Computed values

- orthorhombic ordered Sc0.8In0.2N (Immm), uniaxial [001] strain of -1.2%: DFT (PBEsol) volume 11.3 Å³ per atom
- hexagonal TaRuN2 (P6_3/mmc): DFT (PBEsol) volume 10.2 Å³ per atom
- ZrVC2 (R-3m): DFT (PBE) volume 10.9 Å³ per atom
- orthorhombic ordered W0.5Mo0.5N (Pmm2), uniaxial [100] strain of +0.75%: PET-OMAD-S (machine-learned potential) volume 10.0 Å³ per atom
- monoclinic Ta2NbVO10 (Pm), uniaxial [100] strain of +3%: r2SCAN meta-GGA volume 13.7 Å³ per atom
- CoCuGeSi (Pmc21), +2.4% uniaxial strain along [010]: AM05 volume 12.9 Å³ per atom
- spinel ZnCo2O4: PBE+U volume 9.7 Å³ per atom
- rhombohedral ordered GaSe0.5S0.5 (R3m): SevenNet-l3i5+D3(BJ) (machine-learned potential) volume 22.9 Å³ per atom